Task: estimate the r2SCAN meta-GGA result for monoclinic Ni₆CuGa₃ (P2₁/m, No. 11).
Answer: N_3d(E_F) of Ni in states/(eV·Ni atom) 0.64, N_3d(E_F) of Cu in states/(eV·Cu atom) 0.15, N_4s(E_F) of Ga in states/(eV·Ga atom) 0.044 and N_4p(E_F) of Ga in states/(eV·Ga atom) 0.21

Q: What does r2SCAN+rVV10 give for monoclinic Tl₂PbCl₈ (C2/m, No. 12)?
A: The energy above hull (E_hull) is 71 meV atom⁻¹, the cohesive energy (E_coh) is 2.67 eV atom⁻¹, the density ρ is 4.78 g/cm^3 and the spin-orbit-corrected formation energy per atom is -0.969 eV atom⁻¹.

Q: What does r2SCAN meta-GGA give for hexagonal La₁₅FeGe₉ (P6₃mc, No. 186)?
A: The logarithmic volume derivative of the magnetic moment is -2.08 and the modulus of hydrostatic compression is 49.2 GPa.

Q: What does r2SCAN+rVV10 give for Cu(O2)F3 (P2/m)?
A: The energy above hull (E_hull) is 26 meV atom⁻¹, the cohesive energy (E_coh) is 3.21 eV atom⁻¹ and the density ρ is 3.51 g/cm^3.

Task: estimate the r2SCAN meta-GGA result for tetragonal La₂Rh₄AgSn₃ (P-4m2, No. 115).
Answer: calculated bandgap 0.0 eV

Q: What does r2SCAN meta-GGA give for tetragonal Cu₂MnHfS₄ (I-42m, No. 121)?
A: The highest spin moment in any atom-centred sphere is 4.14 μ_B.

Task: estimate the r2SCAN meta-GGA result for tetragonal MgAu₅Al (P4/mmm, No. 123).
Answer: colour parameter L* 91, CIELAB a* 1, CIELAB b* 5 and C* value in CIELAB color space 5

Q: What does r2SCAN meta-GGA give for tetragonal La₅PtAg₄ (P4/mmm, No. 123)?
A: The reflectance dip wavelength is 610 nm and the reflectivity at the bottom of the spectral dip is 46 %.

Task: estimate the r2SCAN+rVV10 shifted to the HSE06 gap result for Tl2SeOF4 (Cmcm).
Answer: long-wavelength limit of the optical refractive index n_∞ 1.92, high-frequency dielectric constant 3.67, refractive index at 589 nm 1.96, zero-frequency electronic birefringence Δn(0) 0.103, birefringence value (Δn) at λ = 589 nm 0.120 and Abbe coefficient 26

Q: What does r2SCAN+U give for monoclinic CuCrV₄O₁₂ (C2, No. 5)?
A: The second-order elastic constant C46 is -3.7 GPa.

Task: estimate the r2SCAN meta-GGA result for monoclinic TaPt₂Cu₂ (C2/m, No. 12).
Answer: density of states at the Fermi level 0.24 per eV per atom

Task: estimate the r2SCAN meta-GGA result for orthorhombic SrAgAl₂Si (Imm2, No. 44).
Answer: hyperbolic window width 0.12 eV and average imaginary part of the interband relative permittivity (800–2500 nm) 16